Simulation summary

Crystal & Symmetry & System & Functional & Result \\
\hline
Ca4Zr3TaN8 & R-3m & P substituting for N (next to 3 Ca and 3 Zr), 1 in 16 & HSE06 & electronic density of states near the Fermi level (within about 0.4 eV) 0.122 states/eV per atom \\
La2IrAgZn & P-1 & - & r²SCAN & electronic density of states near the Fermi level (within about 0.4 eV) 0.653 states/eV per atom \\
tetragonal Ta$_2$CuAl$_5$ & P4/mmm & Au$_{Cu}$, 1-in-4 replacement & HSE06 & electronic density of states near the Fermi level (within about 0.4 eV) 0.401 states/eV per atom \\
Mg11YCu & C2/m & Li substituting for Mg (next to 1 Cu, 9 Mg and 2 Y), 9.09% Li & HSE06 & electronic density of states near the Fermi level (within about 0.4 eV) 0.433 states/eV per atom \\
Fe2O3 & R-3c & Al substituting for Fe, 1 in 16 & PBEsol & electronic density of states near the Fermi level (within about 0.4 eV) 0.693 states/eV per atom; electron spin polarization in an energy window around E$_F$ -79.52 %; cell spin magnetic moment 15 μ_B; largest on-site spin moment 0.960 μ_B \\
Co2HfSi2 & I4/mmm & Cu substituting for Si, 1 in 10 & r2SCAN+rVV10 & electronic density of states near the Fermi level (within about 0.4 eV) 0.486 states/eV per atom \\
tetragonal Nb$_6$WZn & I4/mmm & Cu$_{Zn}$, 1-in-4 replacement & PBEsol & electronic density of states near the Fermi level (within about 0.4 eV) 0.982 states/eV per atom \\
HfTaSnS6 & P3m1 & neutral S vacancy (site 5 of 6), 36-atom cell & HSE06+D3(BJ) & electronic density of states near the Fermi level (within about 0.4 eV) 0.095 states/eV per atom \\
hexagonal Ni$_2$Zn$_3$Sn$_2$ & P6$_3$/mmc & V$_{Zn}$ (q = 0) (9-fold site), periodic cell with 42 atoms & r²SCAN & electronic density of states near the Fermi level (within about 0.4 eV) 0.310 states/eV per atom \\
6H-BaFeO$_3$ & - & Se$_{Fe}$ (site 1 of 2), 1-in-6 replacement & r²SCAN & electronic density of states near the Fermi level (within about 0.4 eV) 0.128 states/eV per atom; electron spin polarization in an energy window around E$_F$ 1.79 %; cell spin magnetic moment 20 μ_B; largest on-site spin moment 3.831 μ_B \\
tetragonal TaMo$_2$ & I4/mmm & Ta$_{Mo}$ (q = 0), periodic cell with 27 atoms & HSE06 & electronic density of states near the Fermi level (within about 0.4 eV) 0.421 states/eV per atom \\
Pt2Si & I4/mmm & - & v2-sregTM & electronic density of states near the Fermi level (within about 0.4 eV) 0.266 states/eV per atom \\
tetragonal YRh$_2$GaSi & P4/nmm & - & HSE06 & electronic density of states near the Fermi level (within about 0.4 eV) 0.455 states/eV per atom \\
orthorhombic La$_5$Ru$_2$Au & Fmmm & - & r²SCAN & electronic density of states near the Fermi level (within about 0.4 eV) 0.887 states/eV per atom \\
tetragonal Rh$_2$ZnIn$_2$ & P4/mbm & - & LDA & electronic density of states near the Fermi level (within about 0.4 eV) 0.420 states/eV per atom \\
Nb3MoCo8 & P3m1 & neutral Nb vacancy (next to 12 Co, 1 Mo and 3 Nb), 36-atom cell & HSE06 & electronic density of states near the Fermi level (within about 0.4 eV) 0.511 states/eV per atom; electron spin polarization in an energy window around E$_F$ -5.50 %; cell spin magnetic moment 51.89 μ_B; largest on-site spin moment 2.180 μ_B \\
trigonal FeAg$_3$C$_6$N$_6$ & P-31m & B$_{C}$, 1-in-12 replacement & vdW-DF2 & electronic density of states near the Fermi level (within about 0.4 eV) 0.272 states/eV per atom; electron spin polarization in an energy window around E$_F$ -31.90 %; cell spin magnetic moment 0.996 μ_B; largest on-site spin moment 0.653 μ_B \\
tetragonal TiPd$_3$Zn$_2$ & P4/mmm & - & r2SCAN+rVV10 & electronic density of states near the Fermi level (within about 0.4 eV) 0.429 states/eV per atom; electron spin polarization in an energy window around E$_F$ 18.62 %; largest on-site spin moment 0.669 μ_B \\
monoclinic TaWSi$_4$ & C2/m & B$_{i}$ (q = 0), periodic cell with 36 atoms & r2SCAN-L & electronic density of states near the Fermi level (within about 0.4 eV) 0.209 states/eV per atom \\
orthorhombic ScTaC$_2$ & Pmmn & B$_{C}$ (next to 2 Sc and 4 Ta), B doping level: 12.5% & PBEsol & electronic density of states near the Fermi level (within about 0.4 eV) 0.227 states/eV per atom \\
trigonal Hf$_2$Nb$_4$CN$_5$ & P3m1 & - & rMS-RPBEl & electronic density of states near the Fermi level (within about 0.4 eV) 0.309 states/eV per atom \\
tetragonal ordered NbW$_{0.5}$Mo$_{0.5}$ & P4/mmm & - & r2SCAN+SOC & electronic density of states near the Fermi level (within about 0.4 eV) 0.650 states/eV per atom \\
monoclinic Mg$_2$Y$_3$Au$_3$Zn & Cm & - & LDA & electronic density of states near the Fermi level (within about 0.4 eV) 0.731 states/eV per atom \\
hexagonal Nb$_4$Cr$_3$ & P6/mmm & - & r²SCAN & electronic density of states near the Fermi level (within about 0.4 eV) 0.926 states/eV per atom \\
cubic AuZn & P2$_1$3 & - & HSE06 & electronic density of states near the Fermi level (within about 0.4 eV) 0.212 states/eV per atom \\
hexagonal CaYNi$_2$As$_2$ & P6$_3$/mmc & Zn$_{Ni}$, 1-in-12 replacement & PBEsol & electronic density of states near the Fermi level (within about 0.4 eV) 0.505 states/eV per atom \\
orthorhombic Co$_2$PtCu$_5$ & Cmmm & - & HSE06 & electronic density of states near the Fermi level (within about 0.4 eV) 0.246 states/eV per atom; electron spin polarization in an energy window around E$_F$ -13.04 %; largest on-site spin moment 2.431 μ_B \\
TiNb2Al2 & P4/mbm & - & HLE17 & electronic density of states near the Fermi level (within about 0.4 eV) 0.841 states/eV per atom \\
orthorhombic Mg$_5$Y$_6$Bi & Immm & V$_{Y}$ (q = 0) (next to 1 Bi, 7 Mg and 6 Y), periodic cell with 24 atoms & r2SCAN+SOC & electronic density of states near the Fermi level (within about 0.4 eV) 0.839 states/eV per atom \\
Mg2ScCu9 & C2/m & neutral Mg vacancy, 36-atom cell & HSE06 & electronic density of states near the Fermi level (within about 0.4 eV) 0.343 states/eV per atom \\
triclinic TiNb$_4$TaC$_6$ & P1 & - & mBEEF & electronic density of states near the Fermi level (within about 0.4 eV) 0.327 states/eV per atom \\
Pt4PdAu & P4/mmm & - & r²SCAN & electronic density of states near the Fermi level (within about 0.4 eV) 1.255 states/eV per atom \\